Computed values

Compound & Space group & Method & Remark & Net moment [μB/atom] \\
\hline
cubic BiPdAc & F-43m, No. 216 & r2SCAN meta-GGA & - & 0.00 \\
orthorhombic VNiCsF6 & Imma, No. 74 & r²SCAN+U & - & 0.00 \\
hexagonal SnIrGdH2 & P6_3/mmc, No. 194 & r2SCAN meta-GGA & the magnetic order is undecided & 1.47 \\
tetragonal Ti2La2SrO7 & I4/mmm, No. 139 & r2SCAN meta-GGA & the magnetic order is undecided & 0.00 \\
trigonal NdLi3Sb2 & P-3m1, No. 164 & r²SCAN+rVV10 & 4f moments left out & 0.00 \\
NaLi2Bi & Fm-3m & HSE06 hybrid DFT & - & 0.00 \\
Cs2CoTlH6 & Fm-3m & r2SCAN meta-GGA & - & 0.00 \\
tetragonal PdMn4Te4 & I-42m, No. 121 & r²SCAN+rVV10 & - & 0.00 \\